DFT results

Crystal  System  Method  Remark  Result
Sn(NMe2)4 adsorbed on Si(111), with one H on each top Si atom  molecular adsorption, coverage 0.87 nm⁻²  HSE06-D3//r2SCAN+rVV10  not checked against measurements  energy of adsorption, negative when adsorption is favorable -0.62 eV
Si-terminated TiSi(210) slab with SiBrCl3 adsorbed (bulk axes b < c < a)  -  optB88-vdW//rev-vdW-DF2  the same calculation in rev-vdW-DF2 missed its lab check  Ead (negative = bound) -0.76 eV; formation energy ΔEf with respect to gaseous HCl, SiH4, HBr and H2 -3.97 eV